First-principles data

r2SCAN+rVV10 predicts that the etch step (*O)SiF3 + CF2(g) → SiF3-CF2-*O (CF2 inserting into the Si-O back bond; once the site has reacted with 2 HF) on non-crystalline SiO₂ bearing 4.1 fluorine atoms per nm² (reacting Si (initial bonds F 1.56, F 1.57, F 1.57, O 1.60 Å, 1.60 Å bond broken), 1.45 nm² cell area) (remark: one patch of a glass that a learned potential made; one site of one small amorphous model; the surface is metastable, as it has a lower form) has a dipole change Δμ per cell along the outward surface normal (adsorbed-product state minus starting surface) of 0.03 e Å.
r2SCAN+rVV10 gives the etch step (*Ge)Ge(OH)3 + HF(g) → *GeH + GeF(OH)3(g) (HF breaking the last Ge-Ge back bond; once the site has reacted with 2 H2O) on hydrogen-passivated Ge(100)-2×1 surface with one hydrogen atom on each dimer atom (1.28 nm² supercell) (remark: may include the relief of strain in an etched pit) a Δμ per cell along the outward normal (final minus initial surface, any gaseous product removed) of -0.03 e Å.
r2SCAN+rVV10 predicts that the etch step (*Si)3Si(OH) + HF(g) + H2O(g) → (*Si)2SiF(OH) + *SiH + H2O(g) (HF breaking the Si-Si back bond, with H2O as the proton's relay) on OH-Si(111) (every atop Si site bearing one OH) (1.15 nm² supercell) has a Δμ per cell along the outward normal (final minus initial surface, any gaseous product removed) of -0.21 e Å.